DFT results

LaCmS3 in Pnma by r²SCAN → largest sphere-integrated spin magnetic moment 6.70 Bohr magnetons, ΔE (lowest non-altermagnetic order minus lowest altermagnetic order) -7.2 meV per magnetic atom
Y2FeGa8 in P4/mmm by r²SCAN → largest sphere-integrated spin magnetic moment 2.05 Bohr magnetons
AgPbC2O6 in C2/c, no. 15 by r²SCAN → largest sphere-integrated spin magnetic moment 0.36 Bohr magnetons
AlMn8NbHf2 in P3m1, no. 156 by r²SCAN → largest sphere-integrated spin magnetic moment 3.03 Bohr magnetons
InFeCaO4 in Cmcm, no. 63 by r2SCAN+U → largest sphere-integrated spin magnetic moment 3.76 Bohr magnetons
Fe6Ta2B in I4/mmm, no. 139 by r²SCAN → largest sphere-integrated spin magnetic moment 1.95 Bohr magnetons, ΔE (lowest non-altermagnetic order minus lowest altermagnetic order) -10 meV per magnetic atom
C4H9FeN2O2S in C2/m by r2SCAN+rVV10 → largest sphere-integrated spin magnetic moment 0.70 Bohr magnetons
OsCu2KBr8 in P-1, no. 2 by r2SCAN+U+rVV10 → largest sphere-integrated spin magnetic moment 1.29 Bohr magnetons
GaInIr2Fe2Ti2 in P-4m2, no. 115 by r²SCAN → largest sphere-integrated spin magnetic moment 2.62 Bohr magnetons, average spin splitting within 1 eV below the valence band maximum 0.120 eV, mean spin splitting ⟨ΔEs⟩ of the empty bands (lowest 1 eV) 0.14 eV, maximal spin polarization P of the charge current 35 %, ΔE (lowest non-altermagnetic order minus lowest altermagnetic order) 52 meV per magnetic atom
Ag2ZnF5 in Cmcm by r²SCAN → largest sphere-integrated spin magnetic moment 0.30 Bohr magnetons, ΔE (lowest non-altermagnetic order minus lowest altermagnetic order) -0.1 meV per magnetic atom
IrLi6RbO6 in R-3m, no. 166 by r²SCAN → largest sphere-integrated spin magnetic moment 0.89 Bohr magnetons
SnMnCu2Te4 in I-42m, no. 121 by r2SCAN+rVV10 → largest sphere-integrated spin magnetic moment 4.31 Bohr magnetons
NpLi2NaBr8 in P-1, no. 2 by r2SCAN+U → largest sphere-integrated spin magnetic moment 2.59 Bohr magnetons
KPbCuBr5 in C2/c by r2SCAN+U+rVV10 → largest sphere-integrated spin magnetic moment 0.46 Bohr magnetons
PtRhF6 in P-1 by r²SCAN → largest sphere-integrated spin magnetic moment 0.52 Bohr magnetons
AgPd4Co in P4/mmm, no. 123 by r²SCAN → largest sphere-integrated spin magnetic moment 2.29 Bohr magnetons